Q: What does GGA-PBEsol give for YGaAlN3 (space group Cm)?
A: The mean bond length at the Y site for 4-fold coordination is 2.180 Å.

Task: estimate the GGA-PBEsol result for ordered YGa1.5Al1.5N4 (space group No. 6).
Answer: mean bond length at the Y site for 4-fold coordination 2.177 Å

Q: What does PBE+D3(BJ) give for LaYO2I2 (space group No. 74)?
A: The mean bond length at the Y site for 4-fold coordination is 2.242 Å.